Computed values

[DFT-r2SCAN] Zr2Al [I4/mcm]: ε2 at 3 eV excluding the intraband (Drude) term = 10, ε2 at 5 eV excluding the intraband (Drude) term = 7.9
[DFT-r2SCAN] La2Ir3PdSb4 [P-4m2]: ε2 at 3 eV excluding the intraband (Drude) term = 10, ε2 at 5 eV excluding the intraband (Drude) term = 8.0
[DFT-r2SCAN] Sr2InGa2 [P4/mbm]: ε2 at 0.5 eV excluding the intraband (Drude) term = 45, ε2 at 0.75 eV excluding the intraband (Drude) term = 20, ε2 at 1 eV excluding the intraband (Drude) term = 25, ε2 at 1.25 eV excluding the intraband (Drude) term = 25, ε2 at 1.5 eV excluding the intraband (Drude) term = 22, ε2 at 2 eV excluding the intraband (Drude) term = 14
[DFT-r2SCAN] Sc2CrInC [P4/mmm]: ε2 at 3 eV excluding the intraband (Drude) term = 15, ε2 at 5 eV excluding the intraband (Drude) term = 7.4
[DFT-r2SCAN] Ac2AgIn3 [Cm]: ε2 at 3 eV excluding the intraband (Drude) term = 17, ε2 at 5 eV excluding the intraband (Drude) term = 4.7
[DFT-r2SCAN] LaIrPN [P4/nmm]: ε2 at 0.5 eV excluding the intraband (Drude) term = 18, ε2 at 0.75 eV excluding the intraband (Drude) term = 18, ε2 at 1 eV excluding the intraband (Drude) term = 12, ε2 at 1.25 eV excluding the intraband (Drude) term = 6.8, ε2 at 1.5 eV excluding the intraband (Drude) term = 5.0, ε2 at 2 eV excluding the intraband (Drude) term = 12
[DFT-r2SCAN] ScCrAs2 [R-3m]: ε2 at 3 eV excluding the intraband (Drude) term = 14, ε2 at 5 eV excluding the intraband (Drude) term = 9.9
[DFT-r2SCAN] Mg6AuSn2 [Immm]: ε2 at 3 eV excluding the intraband (Drude) term = 23, ε2 at 5 eV excluding the intraband (Drude) term = 4.3
[DFT-r2SCAN] CaHfAu4 [P4/mmm]: ε2 at 3 eV excluding the intraband (Drude) term = 9.6, ε2 at 5 eV excluding the intraband (Drude) term = 9.8
[DFT-r2SCAN] Rh2HfSn [I4/mmm]: ε2 at 0.5 eV excluding the intraband (Drude) term = 36, ε2 at 0.75 eV excluding the intraband (Drude) term = 15, ε2 at 1 eV excluding the intraband (Drude) term = 11, ε2 at 1.25 eV excluding the intraband (Drude) term = 15, ε2 at 1.5 eV excluding the intraband (Drude) term = 18, ε2 at 2 eV excluding the intraband (Drude) term = 21
[DFT-r2SCAN] CaLa2Ag3 [P4/mmm]: ε2 at 3 eV excluding the intraband (Drude) term = 7.1, ε2 at 5 eV excluding the intraband (Drude) term = 5.4
[DFT-r2SCAN] Ca2Rh2Al [Immm]: ε2 at 3 eV excluding the intraband (Drude) term = 11, ε2 at 5 eV excluding the intraband (Drude) term = 4.3
[DFT-r2SCAN] La2Cu3AgGa4 [P-4m2]: ε2 at 3 eV excluding the intraband (Drude) term = 7.5, ε2 at 5 eV excluding the intraband (Drude) term = 8.3
[r2SCAN+rVV10] CaTiSe3 [P63/mmc]: ε2 at 3 eV excluding the intraband (Drude) term = 8.3, ε2 at 5 eV excluding the intraband (Drude) term = 7.8
[DFT-r2SCAN] IrZn4 [I4/m]: ε2 at 0.5 eV excluding the intraband (Drude) term = 28, ε2 at 0.75 eV excluding the intraband (Drude) term = 27, ε2 at 1 eV excluding the intraband (Drude) term = 28, ε2 at 1.25 eV excluding the intraband (Drude) term = 24, ε2 at 1.5 eV excluding the intraband (Drude) term = 24, ε2 at 2 eV excluding the intraband (Drude) term = 22
[r2SCAN+rVV10] BaPtSb2 [Cmcm]: ε2 at 0.5 eV excluding the intraband (Drude) term = 45, ε2 at 0.75 eV excluding the intraband (Drude) term = 38, ε2 at 1 eV excluding the intraband (Drude) term = 20, ε2 at 1.25 eV excluding the intraband (Drude) term = 16, ε2 at 1.5 eV excluding the intraband (Drude) term = 14, ε2 at 2 eV excluding the intraband (Drude) term = 15